Simulation summary

aluminum silicon boron oxynitride glass (Si/(Al+Si+B) = 0.4, B/(Al+Si+B) = 0.07, N/(N+O) = 0.13); r²SCAN with HSE06's shift (remark: a learned potential made the glass); calculated Tauc gap energy ET: 5.89 eV; real part of the refractive index at 633 nm: 1.659
Si0.68Mg0.32O1.68 glass; r²SCAN with HSE06's shift (remark: a learned potential made the glass); calculated Tauc gap energy ET: 6.15 eV; real part of the refractive index at 633 nm: 1.540
Hf0.51Ta0.49O2.24 glass; r²SCAN with HSE06's shift (remark: a learned potential made the glass); calculated Tauc gap energy ET: 4.73 eV; real part of the refractive index at 633 nm: 2.135
silicon magnesium oxynitride glass (Mg/(Si+Mg) = 0.16, N/(N+O) = 0.49); r²SCAN with HSE06's shift (remark: a learned potential made the glass); calculated Tauc gap energy ET: 5.17 eV; real part of the refractive index at 633 nm: 1.769
Ti0.8Nb0.2O2.1 glass; r²SCAN with HSE06's shift (remark: a learned potential made the glass); calculated Tauc gap energy ET: 3.96 eV; real part of the refractive index at 633 nm: 2.405
Hf0.45Nb0.24Si0.23Al0.08O2.08 glass; r²SCAN with HSE06's shift (remark: a learned potential made the glass); calculated Tauc gap energy ET: 4.59 eV; real part of the refractive index at 633 nm: 1.957
amorphous Ta63Hf19La18 oxide; r²SCAN with HSE06's shift (remark: a learned potential made the glass); calculated Tauc gap energy ET: 4.86 eV; real part of the refractive index at 633 nm: 2.084
amorphous Si60Na30Zr10 oxide; r²SCAN with HSE06's shift (remark: a learned potential made the glass); calculated Tauc gap energy ET: 5.92 eV; real part of the refractive index at 633 nm: 1.574
Bi0.19Hf0.18Ti0.05Te0.58O1.91 glass; r²SCAN with HSE06's shift (remark: a learned potential made the glass); calculated Tauc gap energy ET: 3.73 eV; real part of the refractive index at 633 nm: 2.187
Hf0.52Ta0.3Si0.18O2.15 glass; r²SCAN with HSE06's shift (remark: a learned potential made the glass); calculated Tauc gap energy ET: 5.00 eV; real part of the refractive index at 633 nm: 1.994
Ti0.55Ta0.45O2.23 glass; r²SCAN with HSE06's shift (remark: a learned potential made the glass); calculated Tauc gap energy ET: 4.25 eV; real part of the refractive index at 633 nm: 2.238
Ge0.27As0.3Se0.43 glass; r²SCAN with HSE06's shift (remark: a learned potential made the glass; this method failed a lab check: Tauc gap, between like materials); calculated Tauc gap energy ET: 1.16 eV
Ge0.17Sb0.3Te0.34Se0.19 glass; r²SCAN with HSE06's shift (remark: a learned potential made the glass; this method failed a lab check: Tauc gap, between like materials); calculated Tauc gap energy ET: 0.688 eV
amorphous Si59Na24Ba17 oxide; r²SCAN with HSE06's shift (remark: a learned potential made the glass); calculated Tauc gap energy ET: 5.78 eV; real part of the refractive index at 633 nm: 1.560
Si0.95B0.05O1.98 glass; r²SCAN with HSE06's shift (remark: a learned potential made the glass); calculated Tauc gap energy ET: 8.22 eV; real part of the refractive index at 633 nm: 1.462
Si0.76B0.12Zn0.12O1.82 glass; r²SCAN with HSE06's shift (remark: a learned potential made the glass); calculated Tauc gap energy ET: 6.04 eV; real part of the refractive index at 633 nm: 1.487
amorphous In67W20Mg13 oxide; r²SCAN with HSE06's shift (remark: a learned potential made the glass); calculated Tauc gap energy ET: 3.38 eV; real part of the refractive index at 633 nm: 2.064
amorphous In45Si28Sn15W12 oxide; r²SCAN with HSE06's shift (remark: a learned potential made the glass); calculated Tauc gap energy ET: 3.70 eV; real part of the refractive index at 633 nm: 1.911
Sn0.66Ga0.19Mg0.08W0.07O1.9 glass; r²SCAN with HSE06's shift (remark: a learned potential made the glass); calculated Tauc gap energy ET: 2.94 eV; real part of the refractive index at 633 nm: 2.036
Hf0.56Zr0.39Ti0.05O2 glass; r²SCAN with HSE06's shift (remark: a learned potential made the glass); calculated Tauc gap energy ET: 4.71 eV; real part of the refractive index at 633 nm: 2.142
amorphous Nb54La32Si14 oxide; r²SCAN with HSE06's shift (remark: a learned potential made the glass); calculated Tauc gap energy ET: 4.53 eV; real part of the refractive index at 633 nm: 2.039
Ti0.62Ge0.27Zr0.11O2 glass; r²SCAN with HSE06's shift (remark: a learned potential made the glass); calculated Tauc gap energy ET: 4.14 eV; real part of the refractive index at 633 nm: 2.216
hafnium aluminum lanthanum oxynitride glass (Al/(Hf+Al+La) = 0.26, La/(Hf+Al+La) = 0.17, N/(N+O) = 0.29); r²SCAN with HSE06's shift (remark: a learned potential made the glass); calculated Tauc gap energy ET: 3.86 eV; real part of the refractive index at 633 nm: 2.181
Al0.81Hf0.19O1.59 glass; r²SCAN with HSE06's shift (remark: a learned potential made the glass); calculated Tauc gap energy ET: 5.87 eV; real part of the refractive index at 633 nm: 1.769